Computed values

formula	system	functional	remark	result
bare (100)-oriented silicon surface with asymmetric dimers in a primitive (2×2) pattern	C atom (bonded to 3 H and Si; one of 3 alike) of intact adsorbed SiMe3(OH), θ = 0.85 nm⁻²	HSE06 ΔSCF on r²SCAN+rVV10 geometries	not checked against measurements; at best metastable, as a reacted form is lower	core-level C 1s binding-energy shift (relative to C bonded to 3 H and Si in gaseous SiMe3(OH)) -0.13 eV
(101) surface of α-cristobalite SiO₂ with a single-silanol density of 4.9 nm⁻²	C atom (in C10H23MoN3; bonded to 2 H and N) of the adsorbed product of the step O-Mo(NtBu)2(NMe2)* + O → O-Mo(NtBu)2(NMeCH2)* + OH (earlier: Mo(NtBu)2(NMe2)2 binds at O-H and loses NMe2 as HNMe2), θ = 0.61 nm⁻²	PBEsol ΔSCF on r²SCAN+rVV10 geometries	not checked against measurements; the product may have lower forms; less sure, as electrons probably drifted into a level that the hole pulls down	core-level C 1s binding-energy shift (relative to C bonded to 3 H and N in gaseous Mo(NtBu)2(NMe2)2) -0.09 eV
hydroxylated α-Al₂O₃(0001) surface with 15.3 bridging OH groups per nm²	C atom (in C2H5S; bonded to 2 H, C and S) of the adsorbed product of the step OH* + EtSH → SEt* + H2O, θ = 0.73 nm⁻²	HSE06 ΔSCF on r²SCAN+rVV10 geometries	not checked against measurements; the product may have lower forms	core-level C 1s binding-energy shift (relative to C bonded to 2 H, C and S in gaseous EtSH) -2.37 eV
surface-hydroxylated m-HfO₂(1̄11) (2.3 OH_t and 2.3 OH_br per nm²)	C atom (in C12H15HfO; bonded to 3 H and C; one of 2 alike) of the adsorbed product of the step O-Hf(MeCp)2(OMe)* + H2O → O-Hf(MeCp)2(OH)* + MeOH (earlier: Hf(MeCp)2Me(OMe) binds at O-H and loses Me as CH4), θ = 0.76 nm⁻²	HSE06 ΔSCF on r²SCAN+rVV10 geometries	not checked against measurements; the product may have lower forms	core-level C 1s binding-energy shift (relative to C bonded to 3 H and C in gaseous Hf(MeCp)2Me(OMe)) -0.09 eV
Ru(0001) with one fcc-bound H atom per top-layer Ru atom	C atom (in C7H20NSi, which has no bond to the surface; bonded to 3 H and C; one of 2 alike) of reacted SiMe3(NEt2) (turned into C7H20NSi (with H from the slab, with no bond to the surface)), θ = 0.99 nm⁻²	r²SCAN ΔSCF on r²SCAN+rVV10 geometries	not checked against measurements; other products may be lower; the hole is probably overscreened in this small cell; a charge-transfer final state, so the main line may lie higher	core-level C 1s binding-energy shift (relative to C bonded to 3 H and C in gaseous SiMe3(NEt2), after adding the adsorbate-free surface's work function) 1.10 eV; final-state (screening) part of the C 1s shift (relative to C bonded to 3 H and C in gaseous SiMe3(NEt2), after adding the adsorbate-free surface's work function) -1.40 eV